Calculated properties

Cu$_{3}$FeS$_{4}$ [P$\bar{4}$3m]
functional: PBEsol
mass density: 4.282 g/cm³
average nearest-neighbor distance: 2.224 Å
unit-cell parameter a: 5.257 Å
average distance from S to its 4 nearest neighbors: 2.242 Å
experimental value: Cu3FeS4 (idaite): density = 4.2 g/cm³ (specific gravity)

CdZn$_{2}$SeTe$_{2}$ [C222]
functional: HSE06
V/N: 26 Å3/atom